Calculated properties

1. Hf3GeO8 (I-42m): DFT (r2SCAN) modulus of rigidity 54 GPa, Young's modulus 149 GPa